formula, space group, system, theory, remark, result
Ag3AsSe3, R3c, -, GGA-PBEsol, -, hole effective mass m_h* harmonically averaged over directions 0.345 m0
Sn4TeS7, P3m1, +3% biaxial strain in the (0001) plane, r2SCAN-L, doubtful, hole effective mass m_h* harmonically averaged over directions 4.319 m0
In3GaV4O16, C2, -, r²SCAN, -, hole effective mass m_h* harmonically averaged over directions 1.275 m0
In3GaTa4O16, C2, on the lattice of In3GaV4O16, MS2, -, hole effective mass m_h* harmonically averaged over directions 2.332 m0
C18H12N4, "P-1, No. 2", +1.5% biaxial strain in the (001) plane, HSE06+D3, doubtful, hole effective mass m_h* harmonically averaged over directions 1.042 m0
SnZrO3, P4mm, -, r²SCAN, -, hole effective mass m_h* harmonically averaged over directions 0.544 m0
RaAs2O6, "P-31m, No. 162", "+2.4% uniaxial strain along [1-100], other dimensions held", SOGGA, doubtful, hole effective mass m_h* harmonically averaged over directions 2.298 m0
Rb2MnBr4, Fmmm, -2% uniaxial strain along [001], r²SCAN, -, hole effective mass m_h* harmonically averaged over directions 1.667 m0; maximum atom-resolved spin moment 4.466 Bohr magnetons; strain energy 1.393 meV per atom; applied uniaxial stress (σ > 0 for tension) -0.645 GPa